We ran r2SCAN on Si: silicon with 1 As and 3 Si added, in charge state +2, structure 74e868 and found that its E − E_initial is -2.49 eV.